Computed values

[PBE0-D3(BJ)//ωB97X-D3(BJ)] gas-phase oxidative-addition pathway from RhCl₃ + SiH₄ to RhH(SiH₃)Cl₃ (remark: the same calculation in ωB97M-V missed its lab check on activation energies; a ground state's spin is unsure): enthalpy change at 298 K from the separated reactants to the singlet activated complex of step 2 of 2 = -59.5 kJ mol⁻¹
[r2SCAN-D4//ωB97X-D3(BJ)] gas-phase dissociative electron attachment e⁻ + AlMe2I → AlMe2 + I⁻ (remark: not checked against measurements): thermodynamic threshold energy at 0 K = 0.70 eV
[B2GP-PLYP-D3(BJ)//ωB97X-D3(BJ)] gaseous MoH5⁺, triplet, rearranged, cation of: molybdenum pentahydride (remark: the singlet is spin-contaminated, so the true gap is probably about twice this): S–T gap E_singlet − E_triplet (without ZPVE) = 0.41 eV
[r2SCAN with half a core hole] non-crystalline InGaZnO₄, O atom (neighbours Ga at 1.83 Å (which has 4 O), In at 2.11 Å (6 O), In at 2.18 Å (6 O), In at 2.27 Å (6 O)), defect-free quenched configuration #5, spectral broadening 1 eV, measured ZnO peak used as the energy calibration standard (remark: such values missed their lab check; a learned potential made the glass): photon energy at which the O K-edge absorption cross section first reaches 0.25 Mb = 532.42 eV, spectral centroid E_c of the oxygen K-edge absorption in the range 528 to 548 eV = 539.06 eV, O K-edge XAS peak position (1st of 2 peaks) = 533.9 eV, E_peak (O K-edge XAS, 2nd of 2 peaks) = 538.9 eV
[rev-vdW-DF2] the reaction cyclo[CCCHCHCH]* → CHCHCCCH* on Co/Si-terminated CoSi(100) (remark: the saddle has no imaginary mode on a rigid slab): d_TS(C–C) of the breaking bond = 2.25 Å, net charge on the adsorbate at the saddle point (Bader partitioning) = -2.11 e, change in forward activation energy on including zero-point energy = -0.10 eV
[HSE06] MgO (Fm-3m), Ti on Mg's site next to a vacancy of Mg, in the lowest form on its migration path (remark: not checked against measurements): defect relaxation volume for q = 0 = 0.9 Å3
[PBE0-D3(BJ)] gas-phase reaction ZrCp(OiPr)3 → ZrCp(OiPr)2 + OiPr (remark: not checked against measurements): bond-breaking enthalpy at 298 K = 433.9 kJ mol⁻¹, ΔS_rxn at 298 K and 1 bar = 193 J/(mol K)
[PBE0-D3(BJ)//ωB97X-D3(BJ)] the gas-phase ion-pair formation e⁻ + NHSiMe3 → SiMe3⁺ + NH⁻ + e⁻, parent molecule: trimethylsilylaminyl radical (remark: not checked against measurements): thermodynamic threshold energy at 0 K = 9.83 eV
[r2SCAN+rVV10] Ni (single atom) / free-standing 1L h-BN with one V_N, initial adsorption site, atom arriving from below (remark: this method missed its lab check): out-of-plane position relative to the sheet centre plane = -1.32 Å
[r2SCAN on r2SCAN+rVV10 geometries] non-crystalline SiO₂ carrying 4.1 OH per nm² of surface, C atom (in C4H11O2Si; bonded to 3 H and C) of the adsorbed product of the step O-Si(nPr)(OMe)2* + H2O → O-Si(nPr)(OH)(OMe)* + MeOH (earlier: Si(nPr)(OMe)3 binds at O-H and loses OMe as MeOH), at a coverage of 0.69/nm² (remark: one small patch, and a learned potential made the glass; the surface is metastable, as it has a lower form; the product may have lower forms): ground-state QTAIM charge of C = -0.08 e, Bader charge on core-ionised C, counting the hole's positive charge = -1.10 e, extra electrons in the adsorbate's Bader volumes with the core hole relative to the ground state (overestimate of charge transfer) = 0.03
[LAK + Boltzmann transport with a constant mean free path] Ni2HfSb (P63/mmc), r2SCAN structure (remark: the same calculation in r2SCAN missed its lab check; so anisotropic that a polycrystal's value can lie far from the mean): apparent charge-carrier density from the modulus of the mean Hall constant at 295 K = 1.73 ×10²² cm⁻³, 295 K Hall mobility per nm of MFP = 2.32 cm²/(V s)
[B2GP-PLYP-D3(BJ)//ωB97X-D3(BJ)] gas-phase electron–RuCl₂Br collision process yielding the RuClBr⁺ fragment ion, a neutral Cl atom and 2 free electrons (remark: not checked against measurements): thermodynamic threshold energy at 0 K = 11.95 eV